Calculated properties

At the DFT (r2SCAN) level, Hf₂B₃ (space group No. 63) shows a modulus of rigidity of 214 GPa, a Young's modulus of 490 GPa, a Poisson's coefficient ν of 0.15, a mass density of 11.7 g cm⁻³, an inverse volume compressibility of 231 GPa and a universal elastic anisotropy index of 0.13.
At the DFT (r2SCAN) level, BaRh₄As₂ (space group No. 136) shows a free-carrier plasma energy without interband screening of 3.58 eV, a smallest principal Drude plasma energy ħω_p of 2.54 eV, a lowest bulk plasmon energy of 16.18 eV, a Q_LSP (−ε′/ε″) at 633 nm of 0.29, an αs (opaque sample) of 39 % and a luminous transmittance of a 10 nm thick film of 22 %.
At the r2SCAN+rVV10 level, C₈H₂₂N₂O₇ (space group No. 4) shows a ⟨q_Bader⟩(C) of 0.56 e, a ⟨q_Bader⟩(H) of 0.31 e, a ⟨q_Bader⟩(O) of -1.26 e and a ⟨q_Bader⟩(N) of -1.24 e.
At the r2SCAN + spin-orbit coupling level, LiTlHgF₆ (space group No. 163) shows a r2SCAN Eg w/ SOC of 2.10 eV.